MgGeNSb [P3m1, #156]; PBEsol; bulk elastic modulus 55 GPa
CuNb [P63/mmc, #194]; PET-OMat-S (machine-learned potential); bulk elastic modulus 146 GPa
Si3CO8 [P1, #1]; MACE-MPA-0 (machine-learned potential); bulk elastic modulus 46 GPa
ScSbSTe2 [R3m, #160], with the lattice vectors of InSbSTe2; PBE+D3(BJ); bulk elastic modulus 34 GPa
BiSb3SeTe5 [Cm]; SevenNet-0+D3(BJ) (machine-learned potential); bulk elastic modulus 43 GPa
Pd3Pt4CoSi8 [Pm, #6]; PET-OMat-S (machine-learned potential); bulk elastic modulus 163 GPa
InScY2N4 [R3m, #160]; PET-MAD-S 1.6+D3(BJ) (machine-learned potential); bulk elastic modulus 170 GPa
HfWGeSiO8 [P-1]; PET-MAD-S 1.6 (machine-learned potential); bulk elastic modulus 263 GPa
GeV4C4Sn [P3m1, #156]; MACE-MPA-0 (machine-learned potential); bulk elastic modulus 133 GPa
Al2NP [P-4m2, #115]; LDA; bulk elastic modulus 129 GPa
AlIn4Sb5 [R3m, #160]; PET-MAD-S 1.6+D3(BJ) (machine-learned potential); bulk elastic modulus 46 GPa
Li2TaPO6 [R-3]; PBE; bulk elastic modulus 183 GPa
NbPbSi2Ge4 [Pm]; SevenNet-l3i5 (machine-learned potential); bulk elastic modulus 59 GPa
V2MnCoSb2 [R3m]; PBE; bulk elastic modulus 155 GPa
Mo4Se7Te [Pm, #6]; PBE+D3(BJ); bulk elastic modulus 55 GPa
antiperovskite PbLa3C; PBE; bulk elastic modulus 60 GPa